Simulation summary

GaAs (P63/mmc) / GFN1-xTB (tight binding) (remark: doubtful: it relaxed to a cell whose proportions differ from the given one's by over 8%) / minimum optical phonon frequency ω_min at the Γ point (imaginary modes negative) -82.10 cm^-1